DFT results

Crystal, Case, Method, Remark, PKa at 25 °C
acid dissociation [Zr(C6H5O7)(OH)(H2O)4] ⇌ [Zr(C6H5O7)(OH)2(H2O)2]⁻ + H2O + H⁺ in aqueous solution, "ligand, in any protonation state: citrate", r2SCAN-D4/SMD//B3LYP-D4 with no outer waters and a literature proton hydration energy, the same calculation in ωB97M-V/SMD missed its lab check; the method's mean absolute error on like measurements is 4.0 log units, 2.4